DFT results

DFT (r2SCAN) predicts that potassium zirconium nitride (KZr₃N₄) (R3̄m, rhombohedral) has a volume of 13.7 Å³ per atom. DFT (r2SCAN) predicts that Lu2PtGe (P21/m) has a net magnetic moment of 0.00 μB per atom. hybrid DFT (HSE06) gives CaBiCoSc2I4 (R3m) a calculated band gap of 1.25 eV. r2SCAN+rVV10 predicts that a (100)-oriented surface of rubidium yttrium fluoride (Rb₃YF₆) (Ia3̄, cubic) has a surface energy of 0.38 J/m². DFT (r2SCAN) predicts that W14O41(O2) (P-1) has a volume of 13.9 Å³ per atom. DFT (r2SCAN) gives a (0001)-oriented intermetallic Ta₃IrAl₂ surface (P6/mmm, hexagonal) a work function of 3.70 eV. DFT (r2SCAN) predicts that the (10-10) surface of NiPd2Te2 (P321) (no spin) has a surface energy of 0.71 J/m². DFT (r2SCAN) gives a (010)-oriented surface of chromium niobium sulfide (Cr₃Nb₉S₁₆) (P2₁, monoclinic) (remark: on the CrNb side of (010), next to Cr and Nb) an energy of CH4's fragments side by side in r2SCAN of -1.38 eV. DFT (r2SCAN) predicts that Rh₂O₃ (rhodium(III) oxide) (Ia3̄, cubic) has a formation energy of -0.76 eV per atom. Measurements on Rh2O3 (phase not stated) find a formation enthalpy of -383 kJ/mol (298 K). r2SCAN+rVV10 predicts that GaClF₂ (C2/m, monoclinic) has a net magnetic moment of 0.00 μB per atom. DFT (r2SCAN) gives a (0001)-oriented Ba₈LaZn₃Ta₆O₂₇ surface (P3̄1m, trigonal) a surface energy of 0.69 J/m². DFT (r2SCAN) predicts that CuAlBPN₄ (I4̄, tetragonal) has a density of 4.56 g/cm³ and a cohesive energy of 5.31 eV/atom.